InN2Sc (R-3m, no. 166), neutral In-site vacancy, periodic cell with 28 atoms by PBE (remark: doubtful) -> net spin moment of the cell 0.304 μB, largest spin moment on one atom 0.042 μB